Formula & Symmetry & Method & Result \\
\hline
NpICl3 & P21/m & r2SCAN+rVV10 & splitting between the top valence band and the next same-spin band 0.02 eV \\
LiNpVO6 & P-1 & r²SCAN & splitting between the top valence band and the next same-spin band 0.05 eV; energy separation between the spin-up and spin-down valence-band maxima 0.89 eV \\
Li3MnPtO6 & C2 & r²SCAN & splitting between the top valence band and the next same-spin band 0.04 eV \\
Nb4O5 & P42/nmc & r²SCAN & splitting between the top valence band and the next same-spin band 0.00 eV \\
Mg3MnI8 & R-3m & r2SCAN+U+rVV10 & splitting between the top valence band and the next same-spin band 0.20 eV \\
Rb2NaCrI6 & C2/m & r2SCAN+U+rVV10 & splitting between the top valence band and the next same-spin band 0.00 eV \\
AlTi2O4 & I-4 & r2SCAN+U & splitting between the top valence band and the next same-spin band 0.01 eV \\
LuCrF6 & Fm-3m & r2SCAN+U & splitting between the top valence band and the next same-spin band 0.00 eV \\
Mn2P2O7 & P21/c & r2SCAN+U & splitting between the top valence band and the next same-spin band 0.07 eV \\
LiCoCrO4 & C2/c & r2SCAN+U & splitting between the top valence band and the next same-spin band 0.00 eV \\
CaV2O4 & C2221 & r2SCAN+U & splitting between the top valence band and the next same-spin band 0.02 eV \\
InTi4Te8 & R3m & r2SCAN+rVV10 & splitting between the top valence band and the next same-spin band 0.00 eV \\